Simulation summary

Q: What does r2SCAN meta-GGA give for monoclinic Hf3ZrO8 [P2/m]?
A: The direction-averaged hole mass m_h (harmonic mean) is 1.932 m0.

Q: What does r2SCAN meta-GGA give for InAlWO6 [P-31c] (+3% biaxial strain in the (0001) plane)?
A: The lowest optical phonon frequency at Γ (imaginary shown as negative) is 101.7 cm^-1, the mean high-frequency relative permittivity is 4.736, the n_avg (long-wavelength limit, mean over directions) is 2.176 and the optical anisotropy Δn (n_e − n_o) is -0.153.